Computed values

HSE06 run on KTaO3 [Pm-3m], neutral H interstitial, 40-atom cell finished: calculated widest DOS gap near the Fermi level E_F = 3.491 eV, calculated HOMO-LUMO gap = 0.000 eV; vs observed: undoped KTaO3 (perovskite, cubic, Pm-3m): band gap 3.65 eV (77 K, second of two analyses, Faraday effect)
GGA-PBEsol run on rhombohedral Fe4CoAl2 [R-3m], (0001) slab, film thickness 5.8 Å finished: mean nearest-neighbor separation = 2.364 Å, distance between the top and bottom atomic planes of the slab = 4.650 Å, shortest interatomic distance = 2.325 Å
GGA-PBEsol run on rhombohedral SrPd2In [R-3m], (10-10) slab, film thickness 8.0 Å (remark: doubtful) finished: DOS near E_F (about ±0.2 eV) = 0.386 states/eV per atom
r2SCAN+rVV10 run on Pb3S2Se [P4/mmm], Al substituting for Pb (next to 5 S and 1 Se), 1 in 12 (remark: doubtful: it includes the strain energy of another functional's geometry) finished: substitutional energy = -0.20 eV
PBEsol+DMFT run on Ti2ZrMoSe3S5 [Cm] finished: largest screened d-shell local moment in the paramagnetic phase = 1.151 μ_B, largest instantaneous d-electron local moment = 2.060 μ_B
HSE06 run on rhombohedral CsLaS2 [R-3m] finished: calculated energy band gap = 3.36 eV
r²SCAN run on double perovskite strontium yttrium tantalate, Ru incorporated on the Ta sublattice (Ru_Ta), 1 in every 4 substituted finished: unit-cell parameter a = 5.797 Å, lattice constant b = 5.865 Å, lattice parameter c = 10.05 Å, mean dopant-site bond length (CN = 6) = 1.965 Å, ΔV_atom/V_atom = -0.728 %
LDA+SOC run on Mo4Se7S [R3m], sheet, 2 layers finished: calculated minimum direct band gap = 1.334 eV
HSE06 run on orthorhombic Hf2TiNi4Si4 [Immm], neutral Hf monovacancy (V_Hf), simulation box of 33 atoms finished: DOS near E_F (about ±0.4 eV) = 0.359 states/eV per atom
GGA-PBEsol run on monoclinic YBiO4 [C2/c] (remark: without LO-TO splitting) finished: highest optical phonon frequency at Γ = 615 cm-1
GGA-PBEsol run on hexagonal Ti4InGeC2 [P-6m2], (11-20) slab, film thickness 4.6 Å finished: DOS near E_F (about ±0.2 eV) = 0.682 states/eV per atom
HSE06 run on hexagonal Ta2Mn3Ge [P6_3/mmc], neutral Ge monovacancy (V_Ge), 36-atom supercell, referenced to the pure elements (remark: doubtful: it includes the strain energy of another functional's geometry) finished: formation energy = 2.37 eV
HSE06+D3 run on ScSb5Se6Te3 [Cm] finished: calculated minimum direct band gap = 1.005 eV
OFR2 run on orthorhombic W3B [Cmcm], (010) slab, film thickness 13.8 Å (remark: doubtful: it includes the strain energy of another functional's geometry) finished: surface energy = 3.31 J/m2
LDA run on cubic Ti3Sn [Pm-3m], Zn incorporated on the Sn sublattice (Zn_Sn), dopant: Zn, 25% finished: DOS near E_F (about ±0.4 eV) = 1.435 states/eV per atom
r²SCAN run on tetragonal TiNb [P4/nmm], (001) slab, film thickness 12.9 Å finished: DOS near E_F (about ±0.2 eV) = 1.401 states/eV per atom